compound & system & method & remark & result \\
\hline
amorphous SiO2 with 4.1×10¹⁴ OH/cm² & reaction O-H* + Hf(OtBu)4 → O-Hf(OtBu)3* + tBuOH (Hf(OtBu)4 = tetrakis(tert-butoxo)hafnium) at a full inhibitor layer of (dimethylamino)trimethylsilane (bound by SiMe3(NMe2) + H* → SiC3H9* + C2H7N; 2.8 per nm²), 1.45 nm² cell & ωB97M-V//r2SCAN+rVV10 & not checked against measurements; from a constrained structure, not a true saddle; one patch of a glass that a learned potential made; the slab has a lower form & transition-state level, with the zero of energy at the separated reactants 0.84 eV; E_a from the adsorbed state 1.78 eV \\
a-Si3N4 surface bearing 4.3 NH2 groups and 4.3 NH groups per nm² & reaction [C5H7O2]* + Hf(NEtMe)4 → NEtMe* + [C5H7O2]Hf(NEtMe)3 (Hf(NEtMe)4 = tetrakis(ethylmethylamido)hafnium) at a full inhibitor layer of acetylacetone (enol) (bound by Hacac + NH2* → C5H7O2* + NH3; 3.4 per nm²), 1.16 nm² cell & HSE06-D3(BJ)//r2SCAN+rVV10 & not checked against measurements; from a constrained structure, not a true saddle; its edge-sharing tetrahedra may be unusually reactive; one patch of a glass that a learned potential made; other bonds change too; the slab has a lower form & transition-state level, with the zero of energy at the separated reactants 5.47 eV; E_a from the adsorbed state 6.25 eV \\
clean W(110) & reaction MoCl5 → MoCl4* + Cl* at a full inhibitor layer of benzenethiol (bound by PhSH → C6H5* + S* + ½ H2; 2.0 per nm²), less one molecule per cell,, 1.48 nm² cell & optB88-vdW//r2SCAN+rVV10 & not checked against measurements; from a constrained structure, not a true saddle & transition-state level, with the zero of energy at the separated reactants -5.14 eV; inhibitor-induced shift in transition-state energy (inhibited minus uninhibited surface, each at its best site) 0.85 eV \\
bare Ru(0001) & reaction [C2H3O2]* + Ti(NMe2)4 → NMe2* + [C2H3O2]Ti(NMe2)3* (Ti(NMe2)4 = tetrakis(dimethylamido)titanium) at a full inhibitor layer of acetic acid (bound by AcOH → C2H3O2* + ½ H2; 7.6 per nm²), 1.57 nm² cell & rev-vdW-DF2//r2SCAN+rVV10 & not checked against measurements; a surface atom is drawn up, over an unknown barrier; from a constrained structure, not a true saddle; its electronic state is in doubt & transition-state level, with the zero of energy at the separated reactants 5.88 eV; E_a from the adsorbed state 6.35 eV \\